First-principles data

When an O vacancy with added 2 F near the interface of amorphous HfO2 on amorphous InGa3Zn2O8 (1.0 Å into the amorphous HfO2 from interface 1) is calculated with r2SCAN (remark: one site in one model; includes a wider rearrangement of the stack; a lower structure may be missing; not checked against measurements), the binding energy (positive if bound) relative to 2 separate atoms of interstitial F 4.0 Å into the amorphous HfO2 (Fermi level at the VBM of amorphous InGa3Zn2O8) is 2.48 eV.